Computed values

## K3LuCl6 (No. 148)
r2SCAN+rVV10 shifted to the HSE06 gap results
energy at which direct absorption first reaches 1 per micrometre: 6.82 eV
calculated onset–gap separation (E_onset − E_gap): 0.15 eV
energy at which direct absorption first reaches 10 per micrometre: 7.20 eV
direct optical absorption coefficient α at λ = 589 nm: 0.00 per μm
ideal solar cell efficiency for a 0.5 μm thick absorber with direct absorption only: 0.0 %

## Ba3PbBr4F4 (No. 99)
r2SCAN shifted to the HSE06 gap with spin–orbit coupling results
energy at which direct absorption first reaches 1 per micrometre: 4.36 eV
calculated onset–gap separation (E_onset − E_gap): 0.14 eV
energy at which direct absorption first reaches 10 per micrometre: 4.42 eV
direct optical absorption coefficient α at λ = 589 nm: 0.00 per μm
ideal solar cell efficiency for a 0.5 μm thick absorber with direct absorption only: 0.0 %

## CaPtO3 (No. 182)
r2SCAN shifted to the HSE06 gap results
energy at which direct absorption first reaches 1 per micrometre: 4.09 eV
calculated onset–gap separation (E_onset − E_gap): 0.31 eV
energy at which direct absorption first reaches 10 per micrometre: 4.52 eV
direct optical absorption coefficient α at λ = 589 nm: 0.00 per μm
ideal solar cell efficiency for a 0.5 μm thick absorber with direct absorption only: 0.0 %

## TlSnBrF2 (No. 11)
r2SCAN+rVV10 shifted to the HSE06 gap results
energy at which direct absorption first reaches 1 per micrometre: 3.62 eV
calculated onset–gap separation (E_onset − E_gap): 0.18 eV
energy at which direct absorption first reaches 10 per micrometre: 4.19 eV
direct optical absorption coefficient α at λ = 589 nm: 0.00 per μm
ideal solar cell efficiency for a 0.5 μm thick absorber with direct absorption only: 0.8 %

## VSb(SeO3)4 (No. 14)
r2SCAN shifted to the HSE06 gap results
energy at which direct absorption first reaches 1 per micrometre: 3.01 eV
calculated onset–gap separation (E_onset − E_gap): 0.15 eV
energy at which direct absorption first reaches 10 per micrometre: 5.58 eV
direct optical absorption coefficient α at λ = 589 nm: 0.00 per μm
ideal solar cell efficiency for a 0.5 μm thick absorber with direct absorption only: 3.6 %

## MgSn(SO4)3 (No. 161)
r2SCAN shifted to the HSE06 gap results
energy at which direct absorption first reaches 1 per micrometre: 5.07 eV
calculated onset–gap separation (E_onset − E_gap): 0.47 eV
energy at which direct absorption first reaches 10 per micrometre: 7.34 eV
direct optical absorption coefficient α at λ = 589 nm: 0.00 per μm
ideal solar cell efficiency for a 0.5 μm thick absorber with direct absorption only: 0.0 %

## RbLiMnSe2 (No. 119)
r2SCAN+rVV10 shifted to the HSE06 gap results
energy at which direct absorption first reaches 1 per micrometre: 3.49 eV
calculated onset–gap separation (E_onset − E_gap): 0.35 eV
energy at which direct absorption first reaches 10 per micrometre: 3.80 eV
direct optical absorption coefficient α at λ = 589 nm: 0.00 per μm
ideal solar cell efficiency for a 0.5 μm thick absorber with direct absorption only: 1.1 %

## FeTaO4 (C2/m)
r2SCAN+U shifted to the HSE06 gap results
energy at which direct absorption first reaches 1 per micrometre: 3.96 eV
calculated onset–gap separation (E_onset − E_gap): 0.13 eV
energy at which direct absorption first reaches 10 per micrometre: 4.17 eV
direct optical absorption coefficient α at λ = 589 nm: 0.00 per μm
ideal solar cell efficiency for a 0.5 μm thick absorber with direct absorption only: 0.0 %

## BaLaZnNbO6 (P1)
r2SCAN shifted to the HSE06 gap results
energy at which direct absorption first reaches 1 per micrometre: 4.92 eV
calculated onset–gap separation (E_onset − E_gap): 0.07 eV
energy at which direct absorption first reaches 10 per micrometre: 5.25 eV
direct optical absorption coefficient α at λ = 589 nm: 0.00 per μm
ideal solar cell efficiency for a 0.5 μm thick absorber with direct absorption only: 0.0 %

## FrH2 (C2/m)
r2SCAN+rVV10 shifted to the HSE06 gap results
energy at which direct absorption first reaches 1 per micrometre: 3.29 eV
calculated onset–gap separation (E_onset − E_gap): 0.09 eV
energy at which direct absorption first reaches 10 per micrometre: 3.62 eV
direct optical absorption coefficient α at λ = 589 nm: 0.00 per μm
ideal solar cell efficiency for a 0.5 μm thick absorber with direct absorption only: 2.2 %

## CsSH (No. 87)
r2SCAN+rVV10 shifted to the HSE06 gap results
energy at which direct absorption first reaches 1 per micrometre: 4.73 eV
calculated onset–gap separation (E_onset − E_gap): 0.17 eV
energy at which direct absorption first reaches 10 per micrometre: 5.33 eV
direct optical absorption coefficient α at λ = 589 nm: 0.00 per μm
ideal solar cell efficiency for a 0.5 μm thick absorber with direct absorption only: 0.0 %

## (C6H10O4N2)Cl2 (P-1)
r2SCAN+rVV10 shifted to the HSE06 gap results
energy at which direct absorption first reaches 1 per micrometre: 4.38 eV
calculated onset–gap separation (E_onset − E_gap): 0.07 eV
energy at which direct absorption first reaches 10 per micrometre: 4.38 eV
direct optical absorption coefficient α at λ = 589 nm: 0.00 per μm
ideal solar cell efficiency for a 0.5 μm thick absorber with direct absorption only: 0.0 %

## beta-Cu2V2O7 (No. 15)
r2SCAN shifted to the HSE06 gap results
energy at which direct absorption first reaches 1 per micrometre: 3.71 eV
calculated onset–gap separation (E_onset − E_gap): 0.14 eV
energy at which direct absorption first reaches 10 per micrometre: 3.82 eV
direct optical absorption coefficient α at λ = 589 nm: 0.00 per μm
ideal solar cell efficiency for a 0.5 μm thick absorber with direct absorption only: 0.5 %

## TlHgBr2F (No. 11)
r2SCAN+rVV10 shifted to the HSE06 gap results
energy at which direct absorption first reaches 1 per micrometre: 3.29 eV
calculated onset–gap separation (E_onset − E_gap): 0.27 eV
energy at which direct absorption first reaches 10 per micrometre: 3.45 eV
direct optical absorption coefficient α at λ = 589 nm: 0.00 per μm
ideal solar cell efficiency for a 0.5 μm thick absorber with direct absorption only: 2.2 %

## C4H8Li2N8O10 (No. 2)
r2SCAN+rVV10 shifted to the HSE06 gap results
energy at which direct absorption first reaches 1 per micrometre: 4.01 eV
calculated onset–gap separation (E_onset − E_gap): 0.29 eV
energy at which direct absorption first reaches 10 per micrometre: 4.01 eV
direct optical absorption coefficient α at λ = 589 nm: 0.00 per μm
ideal solar cell efficiency for a 0.5 μm thick absorber with direct absorption only: 0.0 %

## C4H10N4O2 (C2/c)
r2SCAN+rVV10 shifted to the HSE06 gap results
energy at which direct absorption first reaches 1 per micrometre: 4.69 eV
calculated onset–gap separation (E_onset − E_gap): 0.01 eV
energy at which direct absorption first reaches 10 per micrometre: 5.54 eV
direct optical absorption coefficient α at λ = 589 nm: 0.00 per μm
ideal solar cell efficiency for a 0.5 μm thick absorber with direct absorption only: 0.0 %

## Li2VBr4 (Cmmm)
r2SCAN+U shifted to the HSE06 gap results
energy at which direct absorption first reaches 1 per micrometre: 4.51 eV
calculated onset–gap separation (E_onset − E_gap): 0.28 eV
energy at which direct absorption first reaches 10 per micrometre: 5.68 eV
direct optical absorption coefficient α at λ = 589 nm: 0.00 per μm
ideal solar cell efficiency for a 0.5 μm thick absorber with direct absorption only: 0.0 %

## LiAgSnCl4 (No. 74)
r2SCAN+rVV10 shifted to the HSE06 gap results
energy at which direct absorption first reaches 1 per micrometre: 4.12 eV
calculated onset–gap separation (E_onset − E_gap): 0.31 eV
energy at which direct absorption first reaches 10 per micrometre: 4.26 eV
direct optical absorption coefficient α at λ = 589 nm: 0.00 per μm
ideal solar cell efficiency for a 0.5 μm thick absorber with direct absorption only: 0.0 %

## Ni3(PO4)2·8H2O (C2/m)
r2SCAN+U+rVV10 shifted to the HSE06 gap results
energy at which direct absorption first reaches 1 per micrometre: 5.95 eV
calculated onset–gap separation (E_onset − E_gap): 0.31 eV
energy at which direct absorption first reaches 10 per micrometre: 6.42 eV
direct optical absorption coefficient α at λ = 589 nm: 0.00 per μm
ideal solar cell efficiency for a 0.5 μm thick absorber with direct absorption only: 0.0 %

## Rb3MoF7 (Cm)
r2SCAN+U shifted to the HSE06 gap results
energy at which direct absorption first reaches 1 per micrometre: 6.76 eV
calculated onset–gap separation (E_onset − E_gap): 2.60 eV
energy at which direct absorption first reaches 10 per micrometre: 7.61 eV
direct optical absorption coefficient α at λ = 589 nm: 0.00 per μm
ideal solar cell efficiency for a 0.5 μm thick absorber with direct absorption only: 0.0 %

## C6H8GdNO9S (No. 2)
r2SCAN+rVV10 shifted to the HSE06 gap results
energy at which direct absorption first reaches 1 per micrometre: 4.03 eV
calculated onset–gap separation (E_onset − E_gap): 0.01 eV
energy at which direct absorption first reaches 10 per micrometre: 4.05 eV
direct optical absorption coefficient α at λ = 589 nm: 0.00 per μm
ideal solar cell efficiency for a 0.5 μm thick absorber with direct absorption only: 0.0 %

## C18H15AlCl3P (No. 2)
r2SCAN+rVV10 shifted to the HSE06 gap results
energy at which direct absorption first reaches 1 per micrometre: 4.94 eV
calculated onset–gap separation (E_onset − E_gap): 0.05 eV
energy at which direct absorption first reaches 10 per micrometre: 4.95 eV
direct optical absorption coefficient α at λ = 589 nm: 0.00 per μm
ideal solar cell efficiency for a 0.5 μm thick absorber with direct absorption only: 0.0 %

## FrHPO3F (No. 2)
r2SCAN shifted to the HSE06 gap results
energy at which direct absorption first reaches 1 per micrometre: 7.53 eV
calculated onset–gap separation (E_onset − E_gap): 0.81 eV
energy at which direct absorption first reaches 10 per micrometre: 8.98 eV
direct optical absorption coefficient α at λ = 589 nm: 0.00 per μm
ideal solar cell efficiency for a 0.5 μm thick absorber with direct absorption only: 0.0 %

## CaAsO3 (No. 2)
r2SCAN shifted to the HSE06 gap results
energy at which direct absorption first reaches 1 per micrometre: 5.56 eV
calculated onset–gap separation (E_onset − E_gap): 0.19 eV
energy at which direct absorption first reaches 10 per micrometre: 5.61 eV
direct optical absorption coefficient α at λ = 589 nm: 0.00 per μm
ideal solar cell efficiency for a 0.5 μm thick absorber with direct absorption only: 0.0 %

## LiBe2AsH2 (No. 11)
r2SCAN shifted to the HSE06 gap results
energy at which direct absorption first reaches 1 per micrometre: 4.18 eV
calculated onset–gap separation (E_onset − E_gap): 0.63 eV
energy at which direct absorption first reaches 10 per micrometre: 4.28 eV
direct optical absorption coefficient α at λ = 589 nm: 0.00 per μm
ideal solar cell efficiency for a 0.5 μm thick absorber with direct absorption only: 0.0 %

## KAc2(IO6)(O2) (No. 10)
r2SCAN shifted to the HSE06 gap results
energy at which direct absorption first reaches 1 per micrometre: 4.16 eV
calculated onset–gap separation (E_onset − E_gap): 0.40 eV
energy at which direct absorption first reaches 10 per micrometre: 5.35 eV
direct optical absorption coefficient α at λ = 589 nm: 0.00 per μm
ideal solar cell efficiency for a 0.5 μm thick absorber with direct absorption only: 0.0 %

## C16H17NO (No. 4)
r2SCAN+rVV10 shifted to the HSE06 gap results
energy at which direct absorption first reaches 1 per micrometre: 5.07 eV
calculated onset–gap separation (E_onset − E_gap): 0.05 eV
energy at which direct absorption first reaches 10 per micrometre: 5.63 eV
direct optical absorption coefficient α at λ = 589 nm: 0.00 per μm
ideal solar cell efficiency for a 0.5 μm thick absorber with direct absorption only: 0.0 %

## WP3O9 (No. 9)
r2SCAN+U shifted to the HSE06 gap results
energy at which direct absorption first reaches 1 per micrometre: 4.84 eV
calculated onset–gap separation (E_onset − E_gap): 1.27 eV
energy at which direct absorption first reaches 10 per micrometre: 7.24 eV
direct optical absorption coefficient α at λ = 589 nm: 0.00 per μm
ideal solar cell efficiency for a 0.5 μm thick absorber with direct absorption only: 0.0 %

## C16H16CdO10S (No. 5)
r2SCAN+rVV10 shifted to the HSE06 gap results
energy at which direct absorption first reaches 1 per micrometre: 4.60 eV
calculated onset–gap separation (E_onset − E_gap): 0.00 eV
energy at which direct absorption first reaches 10 per micrometre: 4.60 eV
direct optical absorption coefficient α at λ = 589 nm: 0.00 per μm
ideal solar cell efficiency for a 0.5 μm thick absorber with direct absorption only: 0.0 %

## BaGaPaO5 (No. 15)
r2SCAN shifted to the HSE06 gap results
energy at which direct absorption first reaches 1 per micrometre: 5.71 eV
calculated onset–gap separation (E_onset − E_gap): 0.42 eV
energy at which direct absorption first reaches 10 per micrometre: 6.09 eV
direct optical absorption coefficient α at λ = 589 nm: 0.00 per μm
ideal solar cell efficiency for a 0.5 μm thick absorber with direct absorption only: 0.0 %

## C8H11Cl3CuN4O3 (No. 2)
r2SCAN+rVV10 shifted to the HSE06 gap results
energy at which direct absorption first reaches 1 per micrometre: 3.28 eV
calculated onset–gap separation (E_onset − E_gap): 0.15 eV
energy at which direct absorption first reaches 10 per micrometre: 3.71 eV
direct optical absorption coefficient α at λ = 589 nm: 0.00 per μm
ideal solar cell efficiency for a 0.5 μm thick absorber with direct absorption only: 1.7 %

## BiF3 (No. 165)
r2SCAN shifted to the HSE06 gap results
energy at which direct absorption first reaches 1 per micrometre: 6.91 eV
calculated onset–gap separation (E_onset − E_gap): 0.06 eV
energy at which direct absorption first reaches 10 per micrometre: 6.94 eV
direct optical absorption coefficient α at λ = 589 nm: 0.00 per μm
ideal solar cell efficiency for a 0.5 μm thick absorber with direct absorption only: 0.0 %